First-principles data

Compound  Case  Functional  Remark  Quadrupole coupling C_Q of ¹¹⁵In [MHz]
amorphous In-Ga-Zn oxide (In:Ga:Zn = 2:1:1)  In atom (bonded to 6 O; 3.49 Å from the defect) at interstitial H (charge +1; as a hydroxyl; nearest metals Zn at 2.4 Å, Ga at 2.5 Å, In at 2.7 Å, Zn at 2.8 Å and Ga at 3.1 Å)  HSE06 on r²SCAN geometries  such values missed their lab check, which had only other elements; a learned potential made the glass  248